- Ac₂NiMnO₆ (space group P4/mmm): r2SCAN+U density 9.07 g/cm³, energy above competing phases 31 meV/atom, states at Fermi level 0.08 per eV per atom
- P2Br7Cl11 (space group P1): r2SCAN+D4 volume 32.1 Å³ per atom
- Ge₂SiO₆ (space group Pmc2₁): r2SCAN+rVV10 shear modulus 46.8 GPa, Young's modulus 118 GPa
- MgB₇ (space group Cmmm): DFT (PBE) energy of formation 0.04 eV per atom
- Li₂CaGeO₄ (space group I4̄2m): G0W0@r2SCAN computed excess of the least direct gap over the band gap by G0W0, before the exciton 0.05 eV
- perovskite YGaO₃: r2SCAN meta-GGA density 6.25 g/cm³, energy above competing phases 31 meV/atom, cohesive energy 6.10 eV/atom
- ordered ZnSe₀.₅S₀.₅ (space group P6₃mc): r2SCAN meta-GGA net moment 0.00 μB per atom
- GdRhH₂ (space group P4/mmm): r2SCAN meta-GGA volume 11.8 Å³ per atom
- K₃MnO₄ (space group I4̄2m): r2SCAN+U (remark: the crystal is unstable) energy to give off O2 4.04 eV per molecule
- Rb₂KAg₂Cl₅ (space group Immm): r2SCAN+rVV10 density 3.48 g/cm³, energy above competing phases 29 meV/atom, cohesive energy 3.16 eV/atom
- KTl₂AlF₆ (space group Fm3̄m): mBJ computed band gap in mBJ 6.17 eV
- Li2CuAs (space group P63/mmc): HSE06 hybrid DFT density 4.23 g/cm³, energy above competing phases -66 meV/atom
- LiBa₂InS₄ (space group I4̄): r2SCAN+rVV10 net moment 0.00 μB per atom
- Cs₃K₂V₃F₁₁ (space group C2/m): r2SCAN+U computed least direct gap 2.49 eV
- Sc2Ir3Si2 (space group Pbam): r2SCAN meta-GGA density 10.95 g/cm³, energy above competing phases 80 meV/atom, cohesive energy 6.59 eV/atom, states at Fermi level 0.69 per eV per atom
- BaSrNi₂O₄ (space group C2/m): r2SCAN meta-GGA volume 15.3 Å³ per atom